Task: estimate the r2SCAN result for a complex of a lanthanum vacancy defect and an interstitial oxygen atom in Al2La (Fd-3m) (remark: not checked against measurements).
Answer: ΔEf relative to the most stable O site (Al-rich limit set by E_f = 0 for a native defect) 0.03 eV, ΔEf relative to the most stable O site (La-rich limit set by E_f = 0 for a native defect) 2.67 eV and relative formation energy of O (most stable site = 0) at chemical potentials midway between the two limits 1.35 eV